Within B3LYP-D4/C-PCM, the fifth transition state in the aqueous cleavage of the Zr-O bond of Zr(OH)3-OZr(OH)3 (a cluster model of ZrO2) by H3PO4 (no further explicit waters, etchant at 1 mol/L, a path on which the metal first binds the new group; at this point: Zr-O breaks) is found to have a Zr(central)–O(leaving) bond length of 3.132 Å and a magnitude of the imaginary frequency ν‡ of 69 cm⁻¹.
the aqueous Zr–O cleavage intermediate of Zr(OH)3-OZr(OH)3 (cluster model for ZrO2) with F⁻ as the attacking species (no further explicit waters, etchant at 1 mol/L, a path on which the metal first binds the new group; at this point: with the bond whole and a new group other than water on the metal) was studied in B3LYP-D4/C-PCM, where its Zr(central)–O(leaving) bond length equals 2.008 Å, its Zr–F distance to the incoming group equals 2.042 Å and its angle between the newly formed bond and the leaving-group bond equals 94 deg.